HSE06@PBE predicts that a sheet of Bi2SSeTe has a calculated smallest direct gap of 1.771 eV.
GGA-PBE gives Ga3AlN4 (P-43m) (+3% biaxial strain in the (110) plane) a volume of 12.3 Å³ per atom.
MACE-MPA-0 (machine-learned potential) gives Nb₂MoSi₆ (#21) a lowest optical phonon at the zone centre (negative if imaginary) of 166.9 cm⁻¹.
WC gives SnGeO4 (P2/c) (+2% biaxial strain in the (001) plane) a volume of 11.1 Å³ per atom.